Q: What does r²SCAN+rVV10 give for Eu4As2O (I4/mmm) (remark: may be too low, without LO-TO splitting)?
A: The highest phonon frequency is 448 cm-1.

Task: estimate the DFT (r2SCAN) result for CdGeAsP (I212121).
Answer: highest phonon frequency 367 cm-1, highest longitudinal phonon frequency at gamma 367 cm-1, mean phonon frequency 188 cm-1, Debye temperature of the mean phonon frequency 361 K, widest phonon gap 27 cm-1 and zero point energy 35.0 meV/atom

Task: estimate the DFT (r2SCAN) result for copper iron sulfide (Cu3FeS4) (P-43m).
Answer: highest phonon frequency 364 cm-1, mean phonon frequency 208 cm-1, Debye temperature of the mean phonon frequency 400 K, widest phonon gap 69 cm-1, zero point energy 38.8 meV/atom and isochoric specific heat at 298 K 0.482 J/(g K)

Q: What does DFT (r2SCAN) give for barium palladium fluoride (BaPdF4) (I4/mcm)?
A: The highest phonon frequency is 558 cm-1, the highest longitudinal phonon frequency at gamma is 557 cm-1, the mean phonon frequency is 229 cm-1, the Debye temperature of the mean phonon frequency is 440 K, the widest phonon gap is 121 cm-1 and the zero point energy is 42.6 meV/atom.

Q: What does DFT (r2SCAN) give for RbHSeO4 (P212121)?
A: The highest phonon frequency is 2846 cm-1, the highest longitudinal phonon frequency at gamma is 2845 cm-1, the mean phonon frequency is 525 cm-1, the Debye temperature of the mean phonon frequency is 1006 K, the widest phonon gap is 1429 cm-1 and the zero point energy is 97.6 meV/atom.

Q: What does r²SCAN+rVV10 give for defect chalcopyrite CdGa2Se4 (I-4)?
A: The highest phonon frequency is 274 cm-1, the highest longitudinal phonon frequency at gamma is 274 cm-1, the mean phonon frequency is 152 cm-1, the Debye temperature of the mean phonon frequency is 292 K, the widest phonon gap is 0 cm-1 and the zero point energy is 28.4 meV/atom.

Q: What does r²SCAN+U give for Zn3CoAl8O16 (P-4m2)?
A: The highest phonon frequency is 816 cm-1, the highest longitudinal phonon frequency at gamma is 813 cm-1, the mean phonon frequency is 452 cm-1, the Debye temperature of the mean phonon frequency is 868 K, the widest phonon gap is 0 cm-1 and the zero point energy is 84.1 meV/atom.

Task: estimate the DFT (r2SCAN) result for B2CS (I-42d).
Answer: highest phonon frequency 1064 cm-1, highest longitudinal phonon frequency at gamma 1064 cm-1, mean phonon frequency 639 cm-1, Debye temperature of the mean phonon frequency 1226 K, widest phonon gap 0 cm-1 and zero point energy 118.9 meV/atom

Q: What does r²SCAN+rVV10 give for cesium gadolinium silver selenide (CsGd2Ag3Se5) (Cmcm)?
A: The highest phonon frequency is 195 cm-1, the mean phonon frequency is 108 cm-1, the Debye temperature of the mean phonon frequency is 208 K, the widest phonon gap is 11 cm-1, the zero point energy is 20.2 meV/atom and the isochoric specific heat at 298 K is 0.229 J/(g K).

Task: estimate the DFT (r2SCAN) result for Cr3AlB4 (Pmmm) (remark: may be too low, without LO-TO splitting).
Answer: highest phonon frequency 948 cm-1

Q: What does r²SCAN+rVV10 give for gamma-palladium(II) chloride (P21/c)?
A: The highest phonon frequency is 347 cm-1, the highest longitudinal phonon frequency at gamma is 346 cm-1, the mean phonon frequency is 196 cm-1, the Debye temperature of the mean phonon frequency is 376 K, the widest phonon gap is 33 cm-1 and the zero point energy is 36.5 meV/atom.

Q: What does DFT (r2SCAN) give for L21 InCu2Ce?
A: The highest phonon frequency is 161 cm-1, the mean phonon frequency is 105 cm-1, the Debye temperature of the mean phonon frequency is 201 K, the widest phonon gap is 19 cm-1, the zero point energy is 19.5 meV/atom and the isochoric specific heat at 298 K is 0.255 J/(g K).